Computed values

[r2SCAN+rVV10] trigonal Br9Cs3Sb2 (space group P-3m1, no. 164): density = 4.41 g/cc, energy relative to competing phases = -34 meV per atom, cohesive energy per atom = 2.87 eV per atom
[r2SCAN meta-GGA] tetragonal Ba-Fe-Sn compound BaFeSn (space group P4/nmm, no. 129): density = 5.83 g/cc, energy relative to competing phases = 331 meV per atom, cohesive energy per atom = 3.55 eV per atom, N(EF) = 0.17 per eV per atom
[r2SCAN meta-GGA] tetragonal gallium ruthenium oxide GaRuO4 (space group I41md, no. 109): density = 6.30 g/cc, energy relative to competing phases = 4 meV per atom, cohesive energy per atom = 4.88 eV per atom
[r2SCAN+rVV10] tetragonal lanthanum niobium sulfide La3NbS5 (space group P4/mmm, no. 123): density = 5.06 g/cc, energy relative to competing phases = 341 meV per atom, cohesive energy per atom = 5.79 eV per atom, N(EF) = 0.48 per eV per atom
[r2SCAN+rVV10] NiFeAl2S5 (space group P63mc): density = 3.31 g/cc, energy relative to competing phases = 44 meV per atom, cohesive energy per atom = 4.52 eV per atom, N(EF) = 0.17 per eV per atom
[r2SCAN meta-GGA] SmAgUO5 (space group Pca21): density = 7.96 g/cc, energy relative to competing phases = 16 meV per atom
[r2SCAN meta-GGA] hexagonal Cr3GeSbSiTi3 (space group P-6, no. 174): density = 6.13 g/cc, cohesive energy per atom = 4.39 eV per atom, N(EF) = 0.346 per eV per atom
[r2SCAN meta-GGA] monoclinic BiGa5Ge2 (space group Cm, no. 8): density = 5.73 g/cc, energy relative to competing phases = 49 meV per atom, cohesive energy per atom = 2.99 eV per atom
[r2SCAN meta-GGA] rhombohedral U-Nb compound UNb3 (space group R-3m, no. 166): density = 11.51 g/cc, energy relative to competing phases = 69 meV per atom, cohesive energy per atom = 6.12 eV per atom, N(EF) = 1.18 per eV per atom
[r2SCAN+rVV10] trigonal Sb4Te3 (space group P-3m1, no. 164): density = 6.41 g/cc, energy relative to competing phases = 3 meV per atom, cohesive energy per atom = 2.76 eV per atom, N(EF) = 0.04 per eV per atom
[r2SCAN+U] monoclinic AsF5Sr2Ti2 (space group P2/c, no. 13): density = 4.40 g/cc, energy relative to competing phases = -53 meV per atom, N(EF) = 0.01 per eV per atom
[r2SCAN+rVV10] tetragonal lithium oxide LiO3 (space group P42nm, no. 102): density = 2.07 g/cc, energy relative to competing phases = 179 meV per atom, cohesive energy per atom = 3.15 eV per atom